First-principles data

TlMgF3 in R-3 by r²SCANh -> net magnetic moment μ 0.00 μB/atom